DFT-r2SCAN gives Ni3Pt2Ga8 [Cmmm] a plasma energy of 5.63 eV, an rms band velocity at the Fermi level of 6.96 ×10⁵ m/s, a ρ$_0$ × λ of 11.8 ×10⁻¹⁶ Ω m², a ħω_p,min of 5.10 eV, a largest principal value of ω$_p$ of 5.93 eV and a resistivity × MFP along the best axis of 10.4 ×10⁻¹⁶ Ω m². r2SCAN+rVV10 predicts that Sr2GeTeSe5 [Cmc21] has a plasma energy of 2.97 eV, an rms band velocity at the Fermi level of 9.36 ×10⁵ m/s, a ρ$_0$ × λ of 52.5 ×10⁻¹⁶ Ω m², a ħω_p,min of 0.37 eV, a largest principal value of ω$_p$ of 5.11 eV and a resistivity × MFP along the best axis of 17.8 ×10⁻¹⁶ Ω m². DFT-r2SCAN predicts that CaLa$_2$Ru$_6$P$_6$ [Immm, #71] has a plasma energy of 3.22 eV, an rms band velocity at the Fermi level of 4.02 ×10⁵ m/s, a ρ$_0$ × λ of 20.8 ×10⁻¹⁶ Ω m², a ħω_p,min of 2.48 eV, a largest principal value of ω$_p$ of 3.64 eV and a resistivity × MFP along the best axis of 16.6 ×10⁻¹⁶ Ω m². DFT-r2SCAN gives CaSc$_2$Zn$_6$ [P6/mmm, #191] a plasma energy of 4.36 eV, an rms band velocity at the Fermi level of 5.04 ×10⁵ m/s, a ρ$_0$ × λ of 14.5 ×10⁻¹⁶ Ω m², a ħω_p,min of 3.01 eV, a largest principal value of ω$_p$ of 6.23 eV and a resistivity × MFP along the best axis of 8.01 ×10⁻¹⁶ Ω m².